Simulation summary

Q: What does r2SCAN give for HfO2 (hafnium oxide) (space group P21/c, #14) (baddeleyite, a < b < c, β = 100°, (010) biaxial loading, ε_xx = ε_yy > 0, σ_zz = 0 with z normal to the plane) (remark: past the first instability in r2SCAN)?
A: The strain normal to the plane (at 5% biaxial strain) is -4.1 %, the strain normal to the plane (at 6% biaxial strain) is -4.9 %, the strain normal to the plane (at 7% biaxial strain) is -5.8 % and the strain normal to the plane (at 8% biaxial strain) is -6.8 %.

Q: What does r2SCAN give for Si3N4 (silicon nitride) (space group P63/m, #176) (isostructural with β-Si3N4, shear plane (01-10), shear direction [2-1-10], remaining stresses relaxed) (remark: past the peak, where the crystal may have given way)?
A: The strain normal to the plane (at 20.6% shear strain) is -0.4 %.

Task: estimate the r2SCAN result for Ge (space group Fd-3m) (in shear on (001) along [110], other stresses relaxed).
Answer: strain normal to the plane (at 21% shear strain) 3.3 %, strain normal to the plane (at 24.5% shear strain) 4.1 %, strain normal to the plane (at 26.8% shear strain) 4.6 %, strain normal to the plane (at 28% shear strain) 4.9 %, strain normal to the plane (at 29.8% shear strain) 5.3 % and strain normal to the plane (at 31.5% shear strain) 5.9 %

Task: estimate the r2SCAN result for Pd (palladium) (space group Fm-3m, #225) (pure shear stress on the (111) plane in the [1-10] direction) (remark: a lower, probably false magnetic state was set aside).
Answer: strain normal to the plane (at 14% shear strain) 0.5 %, strain normal to the plane (at 15.8% shear strain) 0.6 %, strain normal to the plane (at 16.6% shear strain) 0.6 %, strain normal to the plane (at 17.5% shear strain) 0.6 %, strain normal to the plane (at 19.2% shear strain) 0.6 % and strain normal to the plane (at 21% shear strain) 0.7 %

Q: What does r2SCAN give for an ordered substitutional alloy with In occupying 1/16 of the Si sites in Si (silicon) (space group Fd-3m, #227) (electrically neutral F-43m cell of Si15In, shear loading along [11-2] on (111), fully relaxed apart from the imposed shear)?
A: The strain normal to the plane (at 1.4% shear strain) is 0.0 %, the strain normal to the plane (at 3.5% shear strain) is -0.1 %, the strain normal to the plane (at 7% shear strain) is -0.2 %, the strain normal to the plane (at 10.5% shear strain) is -0.2 %, the strain normal to the plane (at 14% shear strain) is -0.2 % and the strain normal to the plane (at 17.5% shear strain) is -0.3 %.

Task: estimate the r2SCAN result for ZrB2 (zirconium diboride) (space group P6/mmm, #191) (AlB2 structure, sheared on the (11-22) plane in the [-1-123] direction, all other stresses zero).
Answer: strain normal to the plane (at 1.4% shear strain) 0.1 %, strain normal to the plane (at 3.5% shear strain) 0.2 %, strain normal to the plane (at 7% shear strain) 0.5 %, strain normal to the plane (at 10.5% shear strain) 0.9 %, strain normal to the plane (at 14% shear strain) 1.5 % and strain normal to the plane (at 17.5% shear strain) 2.2 %

Q: What does r2SCAN give for SiC (silicon carbide) (space group F-43m, #216) (pure shear stress on the (111) plane in the [-1-12] direction)?
A: The strain normal to the plane (at 1.4% shear strain) is 0.0 %, the strain normal to the plane (at 3.5% shear strain) is 0.0 %, the strain normal to the plane (at 7% shear strain) is 0.1 %, the strain normal to the plane (at 10.5% shear strain) is 0.3 %, the strain normal to the plane (at 14% shear strain) is 0.6 % and the strain normal to the plane (at 17.5% shear strain) is 1.0 %.

Task: estimate the r2SCAN result for Ti (titanium) (space group P63/mmc, #194) (pure shear stress on the (0001) plane in the [1-100] direction) (remark: in r2SCAN the structure is unstable, or nearly so, even before it's strained).
Answer: strain normal to the plane (at 19.2% shear strain) 0.4 %, strain normal to the plane (at 20.1% shear strain) 0.4 % and strain normal to the plane (at 21% shear strain) 2.0 %

Q: What does PBEsol give for Fe (space group Im-3m) (in shear on (001) along [100], other stresses relaxed)?
A: The strain normal to the plane (at 1.4% shear strain) is 0.0 %, the strain normal to the plane (at 3.5% shear strain) is 0.1 %, the strain normal to the plane (at 7% shear strain) is 0.3 %, the strain normal to the plane (at 10.5% shear strain) is 0.7 %, the strain normal to the plane (at 14% shear strain) is 1.4 % and the strain normal to the plane (at 17.5% shear strain) is 2.0 %.

Task: estimate the r2SCAN result for GaAs (gallium arsenide) (space group F-43m, #216) (isotropic in-plane tensile strain, (111) orientation, out-of-plane lattice spacing optimized).
Answer: strain normal to the plane (at 24% biaxial strain) -7.4 %

Q: What does r2SCAN give for Ga2O3 (space group C2/m) (β-gallia-type structure, axes b < c < a, β = 104°, in shear on (001) along [010], other stresses relaxed)?
A: The strain normal to the plane (at 1.4% shear strain) is 0.0 %, the strain normal to the plane (at 3.5% shear strain) is 0.0 %, the strain normal to the plane (at 7% shear strain) is -0.1 %, the strain normal to the plane (at 8.8% shear strain) is -0.2 %, the strain normal to the plane (at 9.4% shear strain) is -0.2 % and the strain normal to the plane (at 10.5% shear strain) is -0.2 %.

Q: What does r2SCAN give for an ordered substitutional alloy with Al occupying 1/6 of the Ga sites in GaN (gallium nitride) (space group P63mc, #186) (B4 parent lattice, cell formula Ga5AlN6, cell symmetry P31m, total charge 0, shear plane (10-10), shear direction [-12-10], all other stresses zero)?
A: The strain normal to the plane (at 1.4% shear strain) is 0.0 %, the strain normal to the plane (at 3.5% shear strain) is 0.1 %, the strain normal to the plane (at 7% shear strain) is 0.4 %, the strain normal to the plane (at 10.5% shear strain) is 0.8 %, the strain normal to the plane (at 14% shear strain) is 1.3 % and the strain normal to the plane (at 17.5% shear strain) is 1.9 %.

Q: What does r2SCAN give for NiSi (space group Pnma) (MnP-type structure, axes b < a < c, in shear on (010) along [100], other stresses relaxed)?
A: The strain normal to the plane (at 1.4% shear strain) is 0.1 %, the strain normal to the plane (at 3.5% shear strain) is 0.3 %, the strain normal to the plane (at 7% shear strain) is 1.2 %, the strain normal to the plane (at 10.5% shear strain) is 2.4 %, the strain normal to the plane (at 14% shear strain) is 4.1 % and the strain normal to the plane (at 15.2% shear strain) is 4.9 %.

Q: What does r2SCAN give for Ru (ruthenium) (space group P63/mmc, #194) (isotropic in-plane tensile strain, (0001) orientation, out-of-plane lattice spacing optimized)?
A: The strain normal to the plane (at 0.8% biaxial strain) is -0.4 %, the strain normal to the plane (at 2% biaxial strain) is -1.1 %, the strain normal to the plane (at 4% biaxial strain) is -2.2 %, the strain normal to the plane (at 6% biaxial strain) is -3.4 %, the strain normal to the plane (at 8% biaxial strain) is -4.7 % and the strain normal to the plane (at 10% biaxial strain) is -6.1 %.

Task: estimate the r2SCAN result for Mo (space group Im-3m) (in shear on (001) along [100], other stresses relaxed).
Answer: strain normal to the plane (at 21% shear strain) 1.3 %, strain normal to the plane (at 24.5% shear strain) 2.4 %, strain normal to the plane (at 26.2% shear strain) 3.6 % and strain normal to the plane (at 28% shear strain) 5.9 %

Q: What does r2SCAN give for Pt (platinum) (space group Fm-3m, #225) (pure shear stress on the (001) plane in the [110] direction) (remark: a lower, probably false magnetic state was set aside; past the first instability in r2SCAN)?
A: The strain normal to the plane (at 7% shear strain) is 1.8 %, the strain normal to the plane (at 10.5% shear strain) is 3.4 %, the strain normal to the plane (at 11.4% shear strain) is 3.8 %, the strain normal to the plane (at 12.2% shear strain) is 4.2 %, the strain normal to the plane (at 14% shear strain) is 5.1 % and the strain normal to the plane (at 15.8% shear strain) is 5.9 %.

Task: estimate the r2SCAN result for Ta (tantalum) (space group Im-3m, #229) (shear plane (112), shear direction [-1-11], constant isotropic confining pressure 4 GPa, all other stresses relaxed, stress and strain zeroed after pressurization).
Answer: strain normal to the plane (at 1.4% shear strain) 0.1 %, strain normal to the plane (at 3.5% shear strain) 0.3 %, strain normal to the plane (at 7% shear strain) 0.5 %, strain normal to the plane (at 10.5% shear strain) 0.8 % and strain normal to the plane (at 14% shear strain) 0.7 %

Q: What does r2SCAN give for C (carbon) (space group Fd-3m, #227) (pure shear stress on the (110) plane in the [1-10] direction)?
A: The strain normal to the plane (at 21% shear strain) is -0.3 %, the strain normal to the plane (at 24.5% shear strain) is -0.3 %, the strain normal to the plane (at 28% shear strain) is -0.5 %, the strain normal to the plane (at 31.5% shear strain) is -0.7 %, the strain normal to the plane (at 35% shear strain) is -0.9 % and the strain normal to the plane (at 38.5% shear strain) is -1.1 %.

Task: estimate the r2SCAN result for an ordered alloy with Cd on 1 of 8 Al sites in AlN (space group P63mc) (wurtzite structure, neutral Al7CdN8 cell of symmetry P3m1, in shear on (10-10) along [-12-10], other stresses relaxed).
Answer: strain normal to the plane (at 1.4% shear strain) 0.0 %, strain normal to the plane (at 3.5% shear strain) 0.1 %, strain normal to the plane (at 7% shear strain) 0.5 %, strain normal to the plane (at 10.5% shear strain) 0.9 %, strain normal to the plane (at 14% shear strain) 1.5 % and strain normal to the plane (at 17.5% shear strain) 2.0 %

Q: What does r2SCAN give for LiNbO3 (lithium niobate) (space group R3c, #161) (LiNbO3 structure, sheared on the (11-20) plane in the [1-100] direction, all other stresses zero)?
A: The strain normal to the plane (at 1.4% shear strain) is 0.0 %, the strain normal to the plane (at 3.5% shear strain) is 0.1 %, the strain normal to the plane (at 7% shear strain) is 0.5 %, the strain normal to the plane (at 10.5% shear strain) is 1.1 %, the strain normal to the plane (at 14% shear strain) is 1.9 % and the strain normal to the plane (at 15.8% shear strain) is 2.3 %.

Q: What does r2SCAN give for W (space group Im-3m) (under a constant hydrostatic tension of 2 GPa, in shear on (112) along [-1-11], other stresses relaxed, stress and strain counted from the hydrostatic state)?
A: The strain normal to the plane (at 1.4% shear strain) is 0.0 %, the strain normal to the plane (at 3.5% shear strain) is 0.0 %, the strain normal to the plane (at 7% shear strain) is 0.2 %, the strain normal to the plane (at 10.5% shear strain) is 0.5 %, the strain normal to the plane (at 14% shear strain) is 0.9 % and the strain normal to the plane (at 17.5% shear strain) is 1.5 %.

Task: estimate the r2SCAN result for RuAl (space group Pm-3m) (in biaxial tension in (111), equal strains in the plane, free along its normal) (remark: run without spin, though a magnetic state lies lower at the highest stress; past the first instability in r2SCAN).
Answer: strain normal to the plane (at 22% biaxial strain) -6.9 % and strain normal to the plane (at 24% biaxial strain) -7.3 %

Q: What does r2SCAN give for ZnO (space group P63mc) (wurtzite structure, in shear on (11-22) along [-1-123], other stresses relaxed)?
A: The strain normal to the plane (at 1.4% shear strain) is 0.1 %, the strain normal to the plane (at 3.5% shear strain) is 0.2 %, the strain normal to the plane (at 7% shear strain) is 0.5 %, the strain normal to the plane (at 10.5% shear strain) is 1.0 %, the strain normal to the plane (at 14% shear strain) is 1.6 % and the strain normal to the plane (at 17.5% shear strain) is 2.2 %.